First-principles data

Q: What does AM05 give for InAg₂BS₄ (I4̄, tetragonal)?
A: The average electron effective mass is 0.17 mₑ.

Q: What does TPSS give for the W-Ni compound WNi₄ (I4/m, tetragonal) ((110)-plane biaxial strain: +3%)?
A: The near-Fermi-level density of states (DOS, window half-width ≈ 0.2 eV) is 0.972 states/eV per atom.

Task: estimate the optB88-vdW result for niobium phosphide (NbP₂) (C2/m, monoclinic) ((001)-plane biaxial strain: +3%).
Answer: energy relative to the unstrained structure 23.89 meV/atom and mean biaxial stress (tension positive) 7.603 GPa

Q: What does LAK give for the Hf-Ru-Cu compound HfRu₂Cu (P4/mmm, tetragonal)?
A: The heat of formation is -0.2 eV/atom.